DFT results

* Zr2Sn3Si in Pmma: r²SCAN volume 21.6 A^3/atom